Simulation summary

Within r2SCAN, SrCaMg₂Sn₂ in P-3m1, trigonal is found to have a formation energy per atom of -0.61 eV per atom.
Ag₂Zn₉Ga in P4/mmm, tetragonal was studied in r2SCAN, where its formation energy per atom equals 0.03 eV per atom.
Cu₅Au₅In₂ in C2/m, monoclinic was studied in r2SCAN, where its formation energy per atom equals -0.07 eV per atom.
ThB2O5 in C2/c was studied in r2SCAN, where its formation energy per atom equals -3.18 eV per atom.
Within r2SCAN, LaScMgGe₂ in I-4m2, tetragonal is found to have a formation energy per atom of -0.79 eV per atom.
RaCoTeO₆ in C2, monoclinic was studied in r2SCAN+U, where its formation energy per atom equals -1.67 eV per atom.
Within r2SCAN, Pd₅Ga₃ in Pbam, orthorhombic is found to have a formation energy per atom of -0.64 eV per atom.
C₁₄H₁₈ClCuN₄S₂ in P-1, triclinic was studied in r2SCAN+rVV10, where its formation energy per atom equals -0.12 eV per atom.